DFT results

When MnCoAs in Pmm2 is calculated with GGA-PBEsol, the length of lattice vector a is 3.521 Å, the cell length b is 3.541 Å, the lattice parameter c is 5.949 Å, the mass per unit volume is 8.453 g cm⁻³, the average nearest-neighbor distance ⟨dNN⟩ is 2.335 Å and the min. internuclear distance is 2.316 Å.